1. CdV2O6 [C2/m], (010) surface, 7.2 Å film: SCAN ionization potential 7.78 eV
2. beta-gallium(II) sulfide, atomically thin sheet, 4 monolayers: LDA ionization potential 5.68 eV [experiment: GaS (P63/mmc): ionisation energy = 6.5 eV]
3. In2GaSb2As [Cm], (010) surface, 6.7 Å film: r2SCAN+D4 ionization potential 4.95 eV
4. HfS3 [P21/m], sheet, 2 layers: optB86b-vdW ionization potential 6.03 eV